| crystal | system | method | remark | d_NN(Ca–N) at q = +1 [Å] | off-center displacement of Ca (charge state +1) [Å] | d_NN(Ca–N) at q = -3 [Å] | off-center displacement of Ca (charge state -3) [Å] |
|---|---|---|---|---|---|---|---|
| anosovite-type Ta3N5 | Ca substitutional on Ta, 4c site, 6-fold coordinated by nitrogen, average site–N distance 2.08 Å | HSE06 | this charge state isn't settled | 2.34 | 0.31 | 2.20 | 0.01 |